DFT results

Compound & Symmetry & Theory & Volume per atom [Å³ per atom] \\
\hline
rhombohedral ScSbSe₂Te & R3m & PBE+D3(BJ) & 26.2 \\